{"compound": "Tm₂Cu₂Hg", "space_group": "P4/mbm", "system": "(201) surface plane", "method": "r2SCAN meta-GGA", "work function [eV]": 3.64}
{"compound": "Tl3PbBi", "space_group": "C2/m", "system": "(311) surface", "method": "r²SCAN+rVV10", "work function [eV]": 3.92}